ZrTiCl4Br4 in P2, 1 + 1 superlattice; rev-vdW-DF2 (remark: doubtful); hole mass (harmonic mean over directions) 1.409 m_e
AgAuCuIn in Pmm2, 1 + 1 superlattice; PET-OMAD-S (machine-learned potential); bulk modulus 111 GPa
AlCo$_{4}$GaNb$_{2}$ in P4/mmm, 1 + 1 superlattice; PBEsol+DMFT; largest lasting moment of a d shell in the paramagnet 0.547 μB; largest instantaneous moment of a d shell 1.700 μB; mass enhancement of the quasiparticles 2.005
AgAuIn$_{2}$ in P2$_{1}$/c, 2 + 2 superlattice; r2SCAN; mean distance from Au to its 8 nearest neighbours 2.887 Å; mean distance from Ag to its 8 nearest neighbours 2.908 Å
MgZnPb2Bi4 in P4/mmm, 1 + 1 superlattice; PET-OMat-S (machine-learned potential); formation energy 0.07 eV/atom
Ag$_{2}$HfSn$_{4}$Zr in P4mm; r2SCAN; volume 21.4 Å³/atom
CoCu$_{2}$NbNiTi in P3m1, 1 + 1 superlattice; MACE-MPA-0 (machine-learned potential); bulk modulus 163 GPa
herzenbergite (SSn); r2SCAN; theoretical band gap 0.98 eV [lab value: band gap 1.08 eV (300 K, optical absorption)]